Computed values

Q: What does PBEsol on HSE06 geometries give for the Ni(i) defect in monoclinic HfO2 (charge -1, spin 1/2, about C1 symmetry, nucleus: Hf with 7 O at 2.04 to 2.29 Å, 4.24 Å from the atom with the most spin) (remark: this charge is never the stable one)?
A: The net spin on the atom (in its Voronoi cell) is 0.032 electrons.

Task: estimate the DD-r2SCAN result for Sn on Si's site next to a vacancy of Si in diamond cubic Si in Fd-3m (net spin 1 μB at charge -1 and 0 μB at charge -2) (remark: it has rearranged away from the named sites; such barriers missed their lab check, and real ones can be far lower).
Answer: classical capture barrier from the configuration-coordinate curves (electron capture at charge -1) 0.10 eV and Marcus capture barrier (electron capture at charge -1) 0.11 eV

Q: What does rev-vdW-DF2 give for graphene-supported Ni_3 cluster (prior to any reaction with the substrate) (remark: the same calculation in r2SCAN+rVV10 missed its lab check)?
A: The energy of the heaped or upright form less the flat-lying form is -0.42 eV.

Q: What does HSE06 on r2SCAN geometries give for a Zn atom (bonded to 4 O; 3.95 Å from the defect) at an O vacancy (charge +2; the missing O was bonded to 2 In, 1 Ga and 1 Zn; nearest metals In at 2.3 Å, Zn at 2.4 Å, In at 2.5 Å, Ga at 2.8 Å and Zn at 3.3 Å) in amorphous InGaZnO4 (a-InGaZnO4) (remark: such values missed their lab check; a learned potential made the glass)?
A: The quadrupole coupling C_Q of ⁶⁷Zn is 29.9 MHz.

Q: What does HSE06 on r2SCAN geometries give for a Ga atom (bonded to 5 O; 2.19 Å from the defect) at an O vacancy (charge +2; the missing O was bonded to 3 Ga; nearest metals Ga at 1.8 Å, Ga at 2.2 Å, Ga at 2.4 Å, Ga at 2.4 Å and Ga at 3.2 Å) in amorphous Ga2O3 (remark: such values missed their lab check; a learned potential made the glass; includes a lasting rearrangement of the glass; the sign means little, as η is near 1)?
A: The quadrupole coupling C_Q of ⁷¹Ga is 10.8 MHz.

Task: estimate the r²SCAN result for an O atom (bonded to 4 In and 1 Zn; 2.97 Å from the defect) at an O vacancy holding one H (charge +1; as H on metal; the missing O was bonded to 4 In; nearest metals In at 1.9 Å, In at 2.3 Å, In at 2.3 Å, In at 2.4 Å and In at 3.8 Å) in a-InGaZnO (In:Ga:Zn = 5:1:6) (remark: not checked against measurements; a learned potential made the glass; without the cell's charged background, about 0.2 eV higher per unit of positive charge; with the core hole its sign may differ).
Answer: initial-state O 1s binding-energy shift (relative to its element's mean in the defect-free film) 0.11 eV and initial-state O 1s binding-energy shift (relative to the same atom without the defect) 0.07 eV

Task: estimate the rev-vdW-DF2 result for the reaction Ru(CO)3* → Ru(CO)2* + CO* on Ru(0001) (remark: this method missed its lab check; only an estimate, as no saddle converged).
Answer: activation barrier from the adsorbed reactant 0.21 eV

Q: What does ωB97M-V/SMD//B3LYP-D4 with 12 explicit outer waters give for the reaction [CrO2F2(OH)]⁻ + HF ⇌ [CrO2F3]⁻ + H2O in aqueous solution (remark: not checked against measurements, and ωB97M-V/SMD's mean absolute error on binding constants is 1.8 log units)?
A: The log10 of the equilibrium constant at 25 °C is 1.5 and the standard Gibbs energy of reaction at 25 °C is -8.4 kJ/mol.

Task: estimate the r²SCAN result for Ge in Fd-3m, cubic (pulled along [111] under a steady isostatic pressure of 4 GPa, otherwise free to deform, stress and strain zeroed after pressurization).
Answer: shortest Ge-Ge distance (among the unstrained crystal's neighbours, at the highest stress) 2.46 Å and longest Ge-Ge distance (among the unstrained crystal's neighbours, at the highest stress) 2.82 Å

Task: estimate the scalar-relativistic LDA result for an isolated neutral Ar–Zr atom pair (most stable electronic state found, E = 0 for the dissociated atoms) (remark: not checked against measurements).
Answer: interaction energy (0.25 Å apart) 7826.3 eV, interaction energy (0.3 Å apart) 5138.5 eV, interaction energy (0.35 Å apart) 3580.2 eV, interaction energy (0.4 Å apart) 2533.8 eV, interaction energy (0.45 Å apart) 1799.2 eV and interaction energy (0.5 Å apart) 1315.1 eV

Q: What does PBEsol give for Al replacing Cu at the (112)[1-10] STGB in θ-CuAl2 (interface area per antisite atom A = 0.83 nm²) (remark: not checked against measurements)?
A: The segregation energy from a substitutional site in bulk CuAl2 (negative if bound) (most stable site) is -0.20 eV.

Q: What does r²SCAN give for an O atom (neighbours Zn at 1.92 Å (which has 4 O), In at 2.02 Å (4 O), In at 2.05 Å (5 O); 2.64 Å from the defect) at an O vacancy holding one H (charge +1; as H on metal; the missing O was bonded to 3 In and 1 Zn; nearest metals Zn at 2.1 Å, In at 2.1 Å, In at 2.6 Å, In at 3.1 Å and In at 3.2 Å) in amorphous indium zinc oxide with an atomic In:Zn ratio of 1:2 (remark: such values missed their lab check; a learned potential made the glass)?
A: The quadrupole coupling C_Q of ¹⁷O is 5.20 MHz and the field-gradient asymmetry η is 0.18.

Task: estimate the ωB97X-D3(BJ) result for the product-side complex on the gas-phase ligand-exchange pathway from Ir(CH2CHCH2)(CO)3 + Si2H6 to IrH(CO)3 + CH2CHCH2SiH2SiH3 (multiplicity = 1).
Answer: entropy at 298 K and 1 bar relative to the separated reactants -169.6 J/(mol K) and total Hirshfeld charge on the first reactant's atoms 0.03 e

Task: estimate the r²SCAN result for an O atom (bonded to 3 In and 1 Zn; 3.97 Å from the defect) at an O vacancy holding one H (charge -1; as H on metal; the missing O was bonded to 3 In; nearest metals In at 1.9 Å, In at 2.0 Å, In at 2.4 Å, In at 2.7 Å and Zn at 4.0 Å) in amorphous indium zinc oxide with an atomic In:Zn ratio of 5:1 (remark: not checked against measurements; a learned potential made the glass; the structure isn't a minimum in HSE06; it may ionize in a larger cell; metals trap two of the electrons, and in HSE06 such forms are almost never as stable as charge +1; without the cell's charged background, about 0.2 eV higher per unit of positive charge; with the core hole its sign may differ).
Answer: initial-state O 1s binding-energy shift (relative to its element's mean in the defect-free film) 0.10 eV and initial-state O 1s binding-energy shift (relative to the same atom without the defect) 0.20 eV

Q: What does PBEsol (partly with r2SCAN force constants) + T-matrix and Boltzmann transport give for the Mn(Si) defect in zinc-blende Ge0.5Si0.5 (host modeled as ordered, neutral charge state, 2S = 3, 1E20 defects/cc, temperature 300 K, relaxation-time approx.) (remark: the same calculation in r2SCAN missed its lab check; leaves out scattering by the defect's spin or reorientation; rough, as its electronic state depends on the k-points; the real, disordered material conducts heat much less well)?
A: The phonon frequency (below which 50% of the heat is carried) is 2.4 THz and the phonon mean free path (below which 50% of the heat is carried) is 92 nm.

Task: estimate the RPBE on r2SCAN+rVV10 geometries result for tetragonal (P4mm) PbTiO3(001) sandwiched between SrO-terminated SrRuO3(001) electrodes under short-circuit conditions (17 cation planes thick, ending in TiO2, cubic perovskite SrRuO3 strained to fit the film, abrupt single-domain model, with Sn in place of all the outermost cations at its top interface, at the bottom electrode) (remark: the same calculation in r2SCAN+rVV10 missed its lab check; sensitive to spin; a band edge is near the Fermi level in r2SCAN+rVV10, so carriers may spill into the film; carriers spilled into the film in r2SCAN+rVV10, so barriers and fields reflect a pinned band edge, not the interface; includes any change in the interface's bonding).
Answer: change in the electron barrier on polarization switching (pointing away from the electrode minus toward it) 1.29 eV

Task: estimate the rev-vdW-DF2 result for CHCO adsorbed on Mo(110) (remark: this method missed its lab check).
Answer: formation energy (against CH4(g), H2O(g) and H2(g)) 1.17 eV

Q: What does r²SCAN give for an extra Li atom in amorphous SiO2 of low density (Fermi level at mid-gap) (remark: not checked against measurements; the glass is a bond-switching model)?
A: The most stable charge state is 1 e.

Task: estimate the PBEsol ΔSCF on r2SCAN+rVV10 geometries result for a surface O atom (bonded to 2 H and Zr; donating an H bond to O; 0.9 Å above the adsorbate-free surface's top heavy atom) beside reacted hexafluoroacetylacetone (enol) (split into C5HF6O2 (on Zr) and H (on O)) on monoclinic ZrO2(-111) hydroxylated to 4.5 bridged OH groups/nm² (coverage = 0.75/nm2) (remark: its lab check passed, but had no case like this; other products may be lower).
Answer: core-level O 1s binding energy (from the vacuum level of the adsorbate-free surface, calibrated to one measured line) 538.69 eV and core-level O 1s binding-energy shift (relative to the substrate's own line) 3.86 eV

Task: estimate the r²SCAN result for Cl on O's site in amorphous In-Zn oxide (In:Zn = 1:5) (at an O site originally bonded to Zn at 1.96 Å, Zn at 1.98 Å, Zn at 2.00 Å, In at 2.23 Å) (remark: a learned potential made the glass; not checked against measurements; one site in one model).
Answer: reaction energy of filling the O vacancy (negative if favourable) (from ½Cl2, charge 0 when empty and +1 when filled, Fermi level at the conduction band minimum) -2.62 eV and reaction energy of filling the O vacancy (negative if favourable) (from ½Cl2, charge +2 when empty and +1 when filled, Fermi level at the conduction band minimum) -2.34 eV

Q: What does r2SCAN + Boltzmann transport with electron-phonon scattering give for AuGa2 in Fm-3m (remark: this method missed its lab check on Hall coefficients for a constant mean free path)?
A: The ordinary weak-field Hall coefficient at 295 K (negative if electron-like) is 1.24 ×10⁻¹⁰ m³/C and the phonon-limited Hall mobility at 295 K is 12 cm²/(V s).

Task: estimate the HSE06 result for a Si atom (bonded to 3 Si at 2.36 to 2.42 Å; 0.0 Å from the defect's centre; 0.9 Å into the Si from the interface) at a Si dangling bond (backed by three Si, a centre of the Pb family) (charge -1; 0.9 Å into the Si from the interface) in a stack of SiO2 on (110) silicon (model 2) (remark: one small model of the interface).
Answer: intrinsic-atomic-orbital (IAO) charge of Si (ground state) -0.37 e

Q: What does r2SCAN+rVV10 give for Y-doped zinc-blende Ga0.75Sc0.25N (16.7% of cations replaced) (fully relaxed, single Ga28Sc12Y8N48 SQS)?
A: The effective coordination number of Ga is 4.0, the mean bond length of Ga is 1.975 Å, the effective coordination number of Sc is 4.0, the mean bond length of Sc is 2.081 Å, the effective coordination number of Y is 4.0 and the mean bond length of Y is 2.220 Å.

Q: What does r2SCAN+rVV10 give for Mg-Mo co-doped wurtzite AlN with 12.5% Mg and 4.17% Mo on the cation sites (zero stress, single Al40Mg6Mo2N48 SQS, lowest-energy unconstrained switching path found, 48 f.u. reversed)?
A: The volume per cation site (at the transition state) is 21.93 Å³, the c/a ratio (at the transition state) is 1.598 and the calculated band gap (at the transition state) is 1.03 eV.

Task: estimate the HSE06 result for tetragonal P42/nmc Hf0.75Zr0.25O2 with Sr substituting 6.25% of the cation sites and charge-compensating vacancies on 3.12% of the O sites (fully relaxed, single Hf23Zr7Sr2O62 SQS) (remark: not checked against measurements; the tetragonal cell is distorted, and is tetragonal only on average).
Answer: calculated band gap (counting any defect levels) 5.68 eV

Q: What does transition-state theory on rev-vdW-DF2//r2SCAN+rVV10 give for the reaction O-H* + Hf(NEtMe)4 → O-Hf(NEtMe)3* + HNEtMe (Hf(NEtMe)4 = tetrakis(ethylmethylamido)hafnium) on β-Si3N4(0001) with 6.0 OH and 6.0 NH per nm² (1.50 nm² cell, gas at 10 Pa) (remark: this method missed its lab check on sticking probabilities; an upper limit; no saddle was found; the slab has a lower form)?
A: The log10 of the net rate per site in s⁻¹, ignoring competing reactions (150 °C) is 4.1, the log10 of the net rate per site in s⁻¹, ignoring competing reactions (250 °C) is 4.1, the log10 of the net rate per site in s⁻¹, ignoring competing reactions (350 °C) is 4.0 and the log10 of the net rate per site in s⁻¹, ignoring competing reactions (450 °C) is 3.5.

Task: estimate the transition-state theory on rev-vdW-DF2//r2SCAN+rVV10 (no better than guessing on published processes) result for the initial uptake of dichlorobis(cyclopentadienyl)hafnium after the inhibitor aniline (100 Pa; a layer with a one-molecule gap in each cell wherever it stays) on bare W(110) versus amorphous SiO2 with 4.1 OH per nm² (precursor at 10 Pa) (remark: this method missed its lab check on sticking probabilities; first steps on ideal surfaces, not a film's selectivity; one patch of a glass that a learned potential made; the limits are for a further step that takes 1 s or no time; the reference surface relaxed to a lower form; the slab has a lower form; this approach missed its lab check on selectivity; uptake on SiO2 may be too low; uptake on W(110) may be too high).
Answer: lower limit of log10 of the uptake rate on W(110) over that on SiO2 (250 °C) 2.1, lower limit of log10 of the uptake rate on W(110) over that on SiO2 (350 °C) -0.1, upper limit of log10 of the uptake rate on W(110) over that on SiO2 (250 °C) 4.5 and upper limit of log10 of the uptake rate on W(110) over that on SiO2 (350 °C) 4.9

Q: What does scalar-relativistic CCSD(T) give for an isolated pair of neutral Sc and Br atoms (lowest electronic state found, classical scattering by the repulsive part of the potential, by centre-of-mass energy) (remark: not checked against measurements; less sure, as one determinant describes the pair poorly)?
A: The momentum-transfer cross section (at 100 eV) is 4.16 Å², the momentum-transfer cross section (at 300 eV) is 2.46 Å², the momentum-transfer cross section (at 1000 eV) is 1.20 Å² and the momentum-transfer cross section (at 3000 eV) is 0.587 Å².

Q: What does binary-encounter-Bethe (BEB) theory on Hartree-Fock orbitals with an ωB97M-V threshold give for gaseous GeH3(NHtBu) (name: (tert-butylamino)germane) (remark: not checked against measurements)?
A: The total electron-impact ionization cross section at 10 eV is 0.236 Å², the total electron-impact ionization cross section at 12 eV is 0.565 Å², the total electron-impact ionization cross section at 15 eV is 2.01 Å², the total electron-impact ionization cross section at 20 eV is 5.85 Å², the total electron-impact ionization cross section at 30 eV is 11.6 Å² and the total electron-impact ionization cross section at 50 eV is 16.2 Å².

Q: What does r²SCAN give for an H atom (neighbours Ga at 1.61 Å (which has 3 O), Ga at 2.00 Å (5 O); nearest O at 2.53 and 2.54 Å) at an O vacancy holding one H (charge 0; as H on metal; the missing O was bonded to 3 Ga; nearest metals Ga at 1.8 Å, In at 2.0 Å, Ga at 2.7 Å, Ga at 3.3 Å and Ga at 3.4 Å) in amorphous indium gallium oxide with an atomic In:Ga ratio of 1:1 (remark: not checked against measurements; a learned potential made the glass; this form is never the stable one in HSE06)?
A: The isotropic ¹H hyperfine coupling is 38 MHz, the principal ¹H hyperfine value (smallest in size) is 35.1 MHz, the principal ¹H hyperfine value (middle in size) is 35.9 MHz and the principal ¹H hyperfine value (largest in size) is 43.0 MHz.

Task: estimate the LAK + Landauer transport result for the Σ17 (334)[1-10] symmetric tilt grain boundary in CsCl-type NiAl (remark: the same calculation in r2SCAN missed its lab check on pure metals' clean boundaries).
Answer: specific resistance 0.630 fΩ m², mean electron reflection probability 40.3 % and Landauer conductance per area 0.6397 ×10¹⁵ S/m²

Task: estimate the harmonic transition-state theory on RPBE//rev-vdW-DF2 result for the MoH2* + H* -> MoH* + H2* step on the Si-terminated tetragonal MoSi2(112) slab (remark: probably too high; only an estimate, as no saddle converged).
Answer: log10 of the forward rate constant in s⁻¹ (200 °C, per site at unit coverages) 6.9, log10 of the forward rate constant in s⁻¹ (300 °C, per site at unit coverages) 8.6, log10 of the forward rate constant in s⁻¹ (400 °C, per site at unit coverages) 9.8 and log10 of the backward rate constant in s⁻¹ (300 °C, per site at unit coverages) 12.4